DFT results

| formula | method | ΔE relative to the rutile structure [meV/atom] |
|---|---|---|
| fluorite RuO2 | DFT (PBEsol) | 169.0 |